Calculated properties

ordered Mg0.25Cd0.25Zn0.5Te (#121)
functional: AMSET without the carriers' screening of phonons (r²SCAN's bands fitted to HSE06's, with spin-orbit coupling)
AMSET-calculated hole mobility μ_h at 900 K: 14 cm²/(V s)
AMSET-calculated p-type power factor maximized over carrier concentration at 900 K: 14.8 μW/(cm K²)
S (AMSET, p = 10¹⁹ cm⁻³, T = 900 K): 442 μV/K
p-type zT_max at 900 K for an assumed κ_lat: 0.80
μ_h (AMSET, 900 K, second-best axis): 14 cm²/(V s)
polar optical phonon scattering rate of holes in the pure crystal at 900 K: 172.4 per ps

Sr3As4 (Fdd2)
functional: AMSET without the carriers' screening of phonons (r²SCAN's bands fitted to HSE06's, with spin-orbit coupling)
AMSET-calculated hole mobility μ_h at 900 K: 2 cm²/(V s)
AMSET-calculated p-type power factor maximized over carrier concentration at 900 K: 6.8 μW/(cm K²)
S (AMSET, p = 10¹⁹ cm⁻³, T = 900 K): 539 μV/K
p-type zT_max at 900 K for an assumed κ_lat: 0.50
μ_h (AMSET, 900 K, second-best axis): 3 cm²/(V s)
polar optical phonon scattering rate of holes in the pure crystal at 900 K: 345.0 per ps

ordered Mg0.75Cd0.25O (#31)
functional: AMSET without the carriers' screening of phonons (r²SCAN's bands fitted to HSE06's, with spin-orbit coupling)
AMSET-calculated hole mobility μ_h at 900 K: 0.0 cm²/(V s)
AMSET-calculated p-type power factor maximized over carrier concentration at 900 K: 2.0 μW/(cm K²)
S (AMSET, p = 10¹⁹ cm⁻³, T = 900 K): 621 μV/K
p-type zT_max at 900 K for an assumed κ_lat: 0.17
μ_h (AMSET, 900 K, second-best axis): 0.0 cm²/(V s)
polar optical phonon scattering rate of holes in the pure crystal at 900 K: 889.0 per ps

Sc3GaO6 (#148)
functional: AMSET without the carriers' screening of phonons (r²SCAN's bands fitted to HSE06's, with spin-orbit coupling)
AMSET-calculated hole mobility μ_h at 900 K: 0.0 cm²/(V s)
AMSET-calculated p-type power factor maximized over carrier concentration at 900 K: 2.9 μW/(cm K²)
S (AMSET, p = 10¹⁹ cm⁻³, T = 900 K): 625 μV/K
p-type zT_max at 900 K for an assumed κ_lat: 0.25
μ_h (AMSET, 900 K, second-best axis): 1 cm²/(V s)
polar optical phonon scattering rate of holes in the pure crystal at 900 K: 548.8 per ps

gamma-B
functional: AMSET without the carriers' screening of phonons (r²SCAN's bands fitted to HSE06's, with spin-orbit coupling)
AMSET-calculated hole mobility μ_h at 900 K: 35 cm²/(V s)
AMSET-calculated p-type power factor maximized over carrier concentration at 900 K: 68.7 μW/(cm K²)
S (AMSET, p = 10¹⁹ cm⁻³, T = 900 K): 537 μV/K
p-type zT_max at 900 K for an assumed κ_lat: 2.04
μ_h (AMSET, 900 K, second-best axis): 17 cm²/(V s)
polar optical phonon scattering rate of holes in the pure crystal at 900 K: 58.4 per ps

PbZrO3 (R-3)
functional: AMSET without the carriers' screening of phonons (r²SCAN's bands fitted to HSE06's, with spin-orbit coupling)
AMSET-calculated hole mobility μ_h at 900 K: 3 cm²/(V s)
AMSET-calculated p-type power factor maximized over carrier concentration at 900 K: 2.7 μW/(cm K²)
S (AMSET, p = 10¹⁹ cm⁻³, T = 900 K): 408 μV/K
p-type zT_max at 900 K for an assumed κ_lat: 0.21
μ_h (AMSET, 900 K, second-best axis): 4 cm²/(V s)
polar optical phonon scattering rate of holes in the pure crystal at 900 K: 542.2 per ps

Cu2MgSnTe4 (#121)
functional: AMSET without the carriers' screening of phonons (r²SCAN's bands fitted to HSE06's, with spin-orbit coupling)
AMSET-calculated hole mobility μ_h at 900 K: 63 cm²/(V s)
AMSET-calculated p-type power factor maximized over carrier concentration at 900 K: 38.3 μW/(cm K²)
S (AMSET, p = 10¹⁹ cm⁻³, T = 900 K): 413 μV/K
p-type zT_max at 900 K for an assumed κ_lat: 1.62
μ_h (AMSET, 900 K, second-best axis): 61 cm²/(V s)
polar optical phonon scattering rate of holes in the pure crystal at 900 K: 44.2 per ps

K2Mg3SiP4 (#21)
functional: AMSET without the carriers' screening of phonons (r²SCAN's bands fitted to HSE06's, with spin-orbit coupling)
AMSET-calculated hole mobility μ_h at 900 K: 3 cm²/(V s)
AMSET-calculated p-type power factor maximized over carrier concentration at 900 K: 4.7 μW/(cm K²)
S (AMSET, p = 10¹⁹ cm⁻³, T = 900 K): 482 μV/K
p-type zT_max at 900 K for an assumed κ_lat: 0.36
μ_h (AMSET, 900 K, second-best axis): 3 cm²/(V s)
polar optical phonon scattering rate of holes in the pure crystal at 900 K: 631.1 per ps

Na3TeF (#221), temperature: 900, bands: hse06, carriers: holes, doping: 19
functional: AMSET without the carriers' screening of phonons (r²SCAN's bands fitted to HSE06's, without spin-orbit coupling)
AMSET-calculated hole mobility μ_h at 900 K: 2 cm²/(V s)
μ_h (AMSET, 900 K, second-best axis): 2 cm²/(V s)
POP share of the total hole scattering rate at 900 K (pure crystal): 96 %
polar optical phonon scattering rate of holes in the pure crystal at 900 K: 1092.9 per ps
AMSET-calculated mobility at 900 K for a hole concentration of 10¹⁹ cm⁻³: 2 cm²/(V s)
electrical conductivity σ computed with AMSET for 10¹⁹ cm⁻³ hole doping at 900 K: 3 S/cm

CuHg2AlTe4 (#31)
functional: AMSET without the carriers' screening of phonons (r²SCAN's bands fitted to HSE06's, with spin-orbit coupling)
AMSET-calculated hole mobility μ_h at 900 K: 14 cm²/(V s)
AMSET-calculated p-type power factor maximized over carrier concentration at 900 K: 12.6 μW/(cm K²)
S (AMSET, p = 10¹⁹ cm⁻³, T = 900 K): 414 μV/K
p-type zT_max at 900 K for an assumed κ_lat: 0.72
μ_h (AMSET, 900 K, second-best axis): 13 cm²/(V s)
polar optical phonon scattering rate of holes in the pure crystal at 900 K: 178.7 per ps

ZnAlAsSe (R3m)
functional: AMSET without the carriers' screening of phonons (r²SCAN's bands fitted to HSE06's, with spin-orbit coupling)
AMSET-calculated hole mobility μ_h at 900 K: 14 cm²/(V s)
AMSET-calculated p-type power factor maximized over carrier concentration at 900 K: 21.6 μW/(cm K²)
S (AMSET, p = 10¹⁹ cm⁻³, T = 900 K): 457 μV/K
p-type zT_max at 900 K for an assumed κ_lat: 0.86
μ_h (AMSET, 900 K, second-best axis): 18 cm²/(V s)
polar optical phonon scattering rate of holes in the pure crystal at 900 K: 156.8 per ps

Ba3In2Te2S4 (#44), temperature: 900, bands: hse06, carriers: holes, doping: 19
functional: AMSET without the carriers' screening of phonons (r²SCAN's bands fitted to HSE06's, with spin-orbit coupling)
AMSET-calculated hole mobility μ_h at 900 K: 2 cm²/(V s)
μ_h (AMSET, 900 K, second-best axis): 1 cm²/(V s)
POP share of the total hole scattering rate at 900 K (pure crystal): 97 %
polar optical phonon scattering rate of holes in the pure crystal at 900 K: 931.1 per ps
AMSET-calculated mobility at 900 K for a hole concentration of 10¹⁹ cm⁻³: 2 cm²/(V s)
electrical conductivity σ computed with AMSET for 10¹⁹ cm⁻³ hole doping at 900 K: 3 S/cm

Zn2PI (#122)
functional: AMSET without the carriers' screening of phonons (r²SCAN's bands fitted to HSE06's, with spin-orbit coupling)
AMSET-calculated hole mobility μ_h at 900 K: 4 cm²/(V s)
AMSET-calculated p-type power factor maximized over carrier concentration at 900 K: 9.1 μW/(cm K²)
S (AMSET, p = 10¹⁹ cm⁻³, T = 900 K): 478 μV/K
p-type zT_max at 900 K for an assumed κ_lat: 0.53
μ_h (AMSET, 900 K, second-best axis): 4 cm²/(V s)
polar optical phonon scattering rate of holes in the pure crystal at 900 K: 443.1 per ps

GaAl4Sb5 (Imm2)
functional: AMSET without the carriers' screening of phonons (r²SCAN's bands fitted to HSE06's, with spin-orbit coupling)
AMSET-calculated hole mobility μ_h at 900 K: 119 cm²/(V s)
AMSET-calculated p-type power factor maximized over carrier concentration at 900 K: 41.5 μW/(cm K²)
S (AMSET, p = 10¹⁹ cm⁻³, T = 900 K): 386 μV/K
p-type zT_max at 900 K for an assumed κ_lat: 1.77
μ_h (AMSET, 900 K, second-best axis): 118 cm²/(V s)
polar optical phonon scattering rate of holes in the pure crystal at 900 K: 28.6 per ps

ordered ZnSe0.5S0.5 (#115)
functional: AMSET without the carriers' screening of phonons (r²SCAN's bands fitted to HSE06's, with spin-orbit coupling)
AMSET-calculated hole mobility μ_h at 900 K: 8 cm²/(V s)
AMSET-calculated p-type power factor maximized over carrier concentration at 900 K: 17.0 μW/(cm K²)
S (AMSET, p = 10¹⁹ cm⁻³, T = 900 K): 490 μV/K
p-type zT_max at 900 K for an assumed κ_lat: 0.77
μ_h (AMSET, 900 K, second-best axis): 8 cm²/(V s)
polar optical phonon scattering rate of holes in the pure crystal at 900 K: 251.7 per ps

Na3Cd2Cl7 (#36)
functional: AMSET without the carriers' screening of phonons (r²SCAN's bands fitted to HSE06's, with spin-orbit coupling)
AMSET-calculated hole mobility μ_h at 900 K: 0.0 cm²/(V s)
AMSET-calculated p-type power factor maximized over carrier concentration at 900 K: 0.4 μW/(cm K²)
S (AMSET, p = 10¹⁹ cm⁻³, T = 900 K): 610 μV/K
p-type zT_max at 900 K for an assumed κ_lat: 0.03
μ_h (AMSET, 900 K, second-best axis): 0.0 cm²/(V s)
polar optical phonon scattering rate of holes in the pure crystal at 900 K: 3121.0 per ps

MgAl2SiN4 (I-42m)
functional: AMSET without the carriers' screening of phonons (r²SCAN's bands fitted to HSE06's, with spin-orbit coupling)
AMSET-calculated hole mobility μ_h at 900 K: 1 cm²/(V s)
AMSET-calculated p-type power factor maximized over carrier concentration at 900 K: 6.7 μW/(cm K²)
S (AMSET, p = 10¹⁹ cm⁻³, T = 900 K): 647 μV/K
p-type zT_max at 900 K for an assumed κ_lat: 0.54
μ_h (AMSET, 900 K, second-best axis): 1 cm²/(V s)
polar optical phonon scattering rate of holes in the pure crystal at 900 K: 402.9 per ps

LiSrSb (#62)
functional: AMSET without the carriers' screening of phonons (r²SCAN's bands fitted to HSE06's, with spin-orbit coupling)
AMSET-calculated hole mobility μ_h at 900 K: 18 cm²/(V s)
AMSET-calculated p-type power factor maximized over carrier concentration at 900 K: 6.9 μW/(cm K²)
S (AMSET, p = 10¹⁹ cm⁻³, T = 900 K): 338 μV/K
p-type zT_max at 900 K for an assumed κ_lat: 0.44
μ_h (AMSET, 900 K, second-best axis): 16 cm²/(V s)
polar optical phonon scattering rate of holes in the pure crystal at 900 K: 240.0 per ps

ZnAlPSe (#160)
functional: AMSET without the carriers' screening of phonons (r²SCAN's bands fitted to HSE06's, with spin-orbit coupling)
AMSET-calculated hole mobility μ_h at 900 K: 14 cm²/(V s)
AMSET-calculated p-type power factor maximized over carrier concentration at 900 K: 29.4 μW/(cm K²)
S (AMSET, p = 10¹⁹ cm⁻³, T = 900 K): 497 μV/K
p-type zT_max at 900 K for an assumed κ_lat: 1.12
μ_h (AMSET, 900 K, second-best axis): 15 cm²/(V s)
polar optical phonon scattering rate of holes in the pure crystal at 900 K: 151.2 per ps

LiCaN (#62)
functional: AMSET without the carriers' screening of phonons (r²SCAN's bands fitted to HSE06's, with spin-orbit coupling)
AMSET-calculated hole mobility μ_h at 900 K: 0.0 cm²/(V s)
AMSET-calculated p-type power factor maximized over carrier concentration at 900 K: 3.2 μW/(cm K²)
S (AMSET, p = 10¹⁹ cm⁻³, T = 900 K): 644 μV/K
p-type zT_max at 900 K for an assumed κ_lat: 0.27
μ_h (AMSET, 900 K, second-best axis): 0.0 cm²/(V s)
polar optical phonon scattering rate of holes in the pure crystal at 900 K: 771.6 per ps

wurtzite-stannite Cu2MgSiSe4
functional: AMSET without the carriers' screening of phonons (r²SCAN's bands fitted to HSE06's, with spin-orbit coupling)
AMSET-calculated hole mobility μ_h at 900 K: 7 cm²/(V s)
AMSET-calculated p-type power factor maximized over carrier concentration at 900 K: 11.6 μW/(cm K²)
S (AMSET, p = 10¹⁹ cm⁻³, T = 900 K): 481 μV/K
p-type zT_max at 900 K for an assumed κ_lat: 0.64
μ_h (AMSET, 900 K, second-best axis): 5 cm²/(V s)
polar optical phonon scattering rate of holes in the pure crystal at 900 K: 191.1 per ps

BaSn3S4 (#6)
functional: AMSET without the carriers' screening of phonons (r²SCAN's bands fitted to HSE06's, with spin-orbit coupling)
AMSET-calculated hole mobility μ_h at 900 K: 12 cm²/(V s)
AMSET-calculated p-type power factor maximized over carrier concentration at 900 K: 4.6 μW/(cm K²)
S (AMSET, p = 10¹⁹ cm⁻³, T = 900 K): 355 μV/K
p-type zT_max at 900 K for an assumed κ_lat: 0.34
μ_h (AMSET, 900 K, second-best axis): 14 cm²/(V s)
polar optical phonon scattering rate of holes in the pure crystal at 900 K: 285.0 per ps

Sr2PBr (#166)
functional: AMSET without the carriers' screening of phonons (r²SCAN's bands fitted to HSE06's, with spin-orbit coupling)
AMSET-calculated hole mobility μ_h at 900 K: 0.0 cm²/(V s)
AMSET-calculated p-type power factor maximized over carrier concentration at 900 K: 4.2 μW/(cm K²)
S (AMSET, p = 10¹⁹ cm⁻³, T = 900 K): 680 μV/K
p-type zT_max at 900 K for an assumed κ_lat: 0.36
μ_h (AMSET, 900 K, second-best axis): 0.0 cm²/(V s)
polar optical phonon scattering rate of holes in the pure crystal at 900 K: 1269.1 per ps

CdBe2Se3 (#9)
functional: AMSET without the carriers' screening of phonons (r²SCAN's bands fitted to HSE06's, with spin-orbit coupling)
AMSET-calculated hole mobility μ_h at 900 K: 7 cm²/(V s)
AMSET-calculated p-type power factor maximized over carrier concentration at 900 K: 9.3 μW/(cm K²)
S (AMSET, p = 10¹⁹ cm⁻³, T = 900 K): 469 μV/K
p-type zT_max at 900 K for an assumed κ_lat: 0.60
μ_h (AMSET, 900 K, second-best axis): 6 cm²/(V s)
polar optical phonon scattering rate of holes in the pure crystal at 900 K: 265.3 per ps

PbSnO3 (#148)
functional: AMSET without the carriers' screening of phonons (r²SCAN's bands fitted to HSE06's, with spin-orbit coupling)
AMSET-calculated hole mobility μ_h at 900 K: 1 cm²/(V s)
AMSET-calculated p-type power factor maximized over carrier concentration at 900 K: 7.0 μW/(cm K²)
S (AMSET, p = 10¹⁹ cm⁻³, T = 900 K): 580 μV/K
p-type zT_max at 900 K for an assumed κ_lat: 0.52
μ_h (AMSET, 900 K, second-best axis): 2 cm²/(V s)
polar optical phonon scattering rate of holes in the pure crystal at 900 K: 718.4 per ps

ordered Mg0.5Hg0.5SiP2 (#82)
functional: AMSET without the carriers' screening of phonons (r²SCAN's bands fitted to HSE06's, with spin-orbit coupling)
AMSET-calculated hole mobility μ_h at 900 K: 8 cm²/(V s)
AMSET-calculated p-type power factor maximized over carrier concentration at 900 K: 28.6 μW/(cm K²)
S (AMSET, p = 10¹⁹ cm⁻³, T = 900 K): 585 μV/K
p-type zT_max at 900 K for an assumed κ_lat: 1.57
μ_h (AMSET, 900 K, second-best axis): 8 cm²/(V s)
polar optical phonon scattering rate of holes in the pure crystal at 900 K: 166.8 per ps

ZnBeSe2 (#122)
functional: AMSET without the carriers' screening of phonons (r²SCAN's bands fitted to HSE06's, with spin-orbit coupling)
AMSET-calculated hole mobility μ_h at 900 K: 11 cm²/(V s)
AMSET-calculated p-type power factor maximized over carrier concentration at 900 K: 17.0 μW/(cm K²)
S (AMSET, p = 10¹⁹ cm⁻³, T = 900 K): 468 μV/K
p-type zT_max at 900 K for an assumed κ_lat: 0.80
μ_h (AMSET, 900 K, second-best axis): 11 cm²/(V s)
polar optical phonon scattering rate of holes in the pure crystal at 900 K: 207.1 per ps

chalcopyrite ZnSiAs2
functional: AMSET without the carriers' screening of phonons (r²SCAN's bands fitted to HSE06's, with spin-orbit coupling)
AMSET-calculated hole mobility μ_h at 900 K: 67 cm²/(V s)
AMSET-calculated p-type power factor maximized over carrier concentration at 900 K: 54.2 μW/(cm K²)
S (AMSET, p = 10¹⁹ cm⁻³, T = 900 K): 440 μV/K
p-type zT_max at 900 K for an assumed κ_lat: 1.72
μ_h (AMSET, 900 K, second-best axis): 63 cm²/(V s)
polar optical phonon scattering rate of holes in the pure crystal at 900 K: 45.7 per ps

In4(P2S6)3 (#14)
functional: AMSET without the carriers' screening of phonons (r²SCAN's bands fitted to HSE06's, with spin-orbit coupling)
AMSET-calculated hole mobility μ_h at 900 K: 1 cm²/(V s)
AMSET-calculated p-type power factor maximized over carrier concentration at 900 K: 1.7 μW/(cm K²)
S (AMSET, p = 10¹⁹ cm⁻³, T = 900 K): 490 μV/K
p-type zT_max at 900 K for an assumed κ_lat: 0.15
μ_h (AMSET, 900 K, second-best axis): 1 cm²/(V s)
polar optical phonon scattering rate of holes in the pure crystal at 900 K: 604.1 per ps

Mg3ZnSe4 (Pmn21), temperature: 900, bands: hse06, carriers: holes, doping: 19
functional: AMSET without the carriers' screening of phonons (r²SCAN's bands fitted to HSE06's, with spin-orbit coupling)
AMSET-calculated hole mobility μ_h at 900 K: 2 cm²/(V s)
μ_h (AMSET, 900 K, second-best axis): 2 cm²/(V s)
POP share of the total hole scattering rate at 900 K (pure crystal): 94 %
polar optical phonon scattering rate of holes in the pure crystal at 900 K: 437.6 per ps
AMSET-calculated mobility at 900 K for a hole concentration of 10¹⁹ cm⁻³: 2 cm²/(V s)
electrical conductivity σ computed with AMSET for 10¹⁹ cm⁻³ hole doping at 900 K: 4 S/cm

LiCuIn2Se4 (#82)
functional: AMSET without the carriers' screening of phonons (r²SCAN's bands fitted to HSE06's, with spin-orbit coupling)
AMSET-calculated hole mobility μ_h at 900 K: 8 cm²/(V s)
AMSET-calculated p-type power factor maximized over carrier concentration at 900 K: 15.6 μW/(cm K²)
S (AMSET, p = 10¹⁹ cm⁻³, T = 900 K): 510 μV/K
p-type zT_max at 900 K for an assumed κ_lat: 0.90
μ_h (AMSET, 900 K, second-best axis): 8 cm²/(V s)
polar optical phonon scattering rate of holes in the pure crystal at 900 K: 205.9 per ps

ordered AgIn0.5Ga0.5S2 (#82)
functional: AMSET without the carriers' screening of phonons (r²SCAN's bands fitted to HSE06's, with spin-orbit coupling)
AMSET-calculated hole mobility μ_h at 900 K: 3 cm²/(V s)
AMSET-calculated p-type power factor maximized over carrier concentration at 900 K: 9.8 μW/(cm K²)
S (AMSET, p = 10¹⁹ cm⁻³, T = 900 K): 549 μV/K
p-type zT_max at 900 K for an assumed κ_lat: 0.62
μ_h (AMSET, 900 K, second-best axis): 3 cm²/(V s)
polar optical phonon scattering rate of holes in the pure crystal at 900 K: 341.0 per ps